First-principles data

LiFeF4 (Cmmm), +0.8% uniaxial strain along [100] by r²SCANh => maximum atom-resolved spin moment 4.195 μB, E_strain 0.373 meV atom⁻¹, tension-positive uniaxial stress 1.373 GPa
orthorhombic PbSi₃CGe₃ (#38), +0.75% biaxial strain parallel to (010) by DFT (r2SCAN) (remark: without LO-TO splitting) => ω_max(Γ) 607 cm^-1
tetragonal Nb₆MoZn (#139) by DFT (PBEsol) => resistivity ρ at 300 K 48 μΩ·cm
trigonal RbGeAs (#156) by PET-OMat-S (machine-learned potential) (remark: without LO-TO splitting) => ω_max(Γ) 233 cm^-1
trigonal Pd₂PtIn₃ (#164) by PET-OMAD-S (machine-learned potential) => Voigt–Reuss–Hill shear modulus 31.66 GPa, E_VRH 87.94 GPa, highest Γ-point phonon frequency of the simulation cell 155.8 cm^-1, PdIn–PtIn mixing energy (Pm3̄m endmembers as reference) -9.473 meV atom⁻¹, ν (Hill average) 0.389, longitudinal sound speed in the polycrystalline material 3.796 km/s
cubic LiYPdSi (#216) by DFT (r2SCAN) => ΔHf -0.7 eV atom⁻¹
orthorhombic tin disulfide (#60) by MACE-MPA-0 (machine-learned potential) => V/N 23 Å³/atom
monoclinic YLu₂F₃Br₆ (#12), +1% axial strain along [001] at fixed cross-section by CAM-B3LYP+SOC => computed lowest direct bandgap 8.082 eV
wurtzite-stannite MgCu₂SiS₄, +1% biaxial strain parallel to (001) by DFT (r2SCAN) (remark: without LO-TO splitting) => ω_max(Γ) 509 cm^-1
hexagonal molybdenum phosphide, +1% biaxial strain parallel to (112̄0) by HISS => lowest zone-centre optic mode frequency (negative when imaginary) 421.8 cm^-1
Sn4MgS5 (R-3m), on the lattice of Pb4MgS5 by MACE-MPA-0 (machine-learned potential) (remark: without LO-TO splitting) => ω_max(Γ) 253 cm^-1
hexagonal BaNiAs (#187) by DFT (PBEsol) => bulk modulus K 69 GPa
orthorhombic Ra₂Cu₄AsP₃ (#38) by DFT (r2SCAN) => ΔHf -0.6 eV atom⁻¹
orthorhombic Co₅Si (#65) by DFT (r2SCAN) => computed band gap 0.0 eV
post-aragonite strontium carbonate by revTPSS (remark: doubtful) => effective mass of electrons 1.86 m₀
orthorhombic chromium diselenide (#63) by rVV10+SOC => total magnetic moment per atom 0.0 μ_B/atom
orthorhombic Hg₃S₂Te (#44) by PET-OMAD-S (machine-learned potential) (remark: without LO-TO splitting) => ω_max(Γ) 265 cm^-1
1T-platinum disulfide (#164), applied [11̄00]–[0001] shear of +0.75% by HSE06+D3 => mean nearest-neighbour distance 2.370 Å, shortest S–neighbor distance in the first coordination shell 2.370 Å, longest S–neighbour distance in the first coordination sphere 2.371 Å
tetragonal Hg₅SeTe₄ (#82) by DFT (r2SCAN) => ΔHf -0.2 eV atom⁻¹
monoclinic Al₅P₄Sb (#8), in the unit cell of Ga₅P₄Sb by r²SCAN+D3(BJ) => computed lowest direct bandgap 1.020 eV
cubic HfTiAl₄ (#216) by MS-B86bl => V/N 17 Å³/atom
titanium nitride by MS-PBEl => N(E) within ~0.2 eV of EF 0.407 states/eV per atom, average electron speed at the Fermi level 7.333 10⁵ m/s, free-carrier plasma energy averaged over all directions 7.878 eV, direction-averaged ρλ 6.049 10⁻¹⁶ Ω m² [lab value: plasma energy = 7 eV]
Lu3Zr2N4 (P-3m1) by DFT (PBEsol) => N(E) within ~0.2 eV of EF 0.383 states/eV per atom, Voigt–Reuss–Hill shear modulus 62.95 GPa, E_VRH 167.6 GPa, single-crystal elastic constant C11 350.8 GPa, single-crystal elastic constant C12 89.83 GPa, single-crystal elastic constant C13 79.36 GPa
orthorhombic BeMg₂O₃ (#44) by DFT (r2SCAN) (remark: without LO-TO splitting) => ω_max(Γ) 732 cm^-1